compound & space group & case & method & result \\
\hline
manganese iron cyclotetraphosphate (MnFeP$_{4}$O$_{12}$) & C2/c, no. 15 & at a temperature of 300 K & r²SCAN+U & lattice thermal conductivity 1.2 W/(m K); isotopically pure lattice thermal conductivity 1.2 W/(m K); lattice thermal conductivity in 100 nm grains 1.1 W/(m K); lattice thermal diffusivity 0.56 mm²/s; isochoric heat capacity 2.14 MJ/(m³ K); heat capacity weighted anharmonic linewidth percent of frequency 6.0 \\
Ta2FeB2 & P4/mbm & - & r²SCAN & mean phonon frequency (Ta) 166 cm-1; mean phonon frequency (Fe) 238 cm-1; mean phonon frequency (B) 576 cm-1 \\